Computed values

amorphous InGaZnO4 (cooled at 3 K/ps), O atom (bonded to 2 In, 1 Ga and 1 Zn; 3.90 Å from the defect) at an O vacancy holding one H (charge -1; as H on metal; the missing O was bonded to 2 In, 1 Ga and 1 Zn; nearest metals In at 1.3 Å, In at 2.1 Å, Ga at 2.3 Å, Zn at 2.7 Å and Ga at 3.4 Å) by r²SCAN (remark: such values missed their lab check; a learned potential made the glass; metals trap two of the electrons, and in HSE06 such forms are almost never as stable as charge +1) → NQCC C_Q for ¹⁷O -3.31 MHz, asymmetry parameter η of the electric field gradient tensor 0.63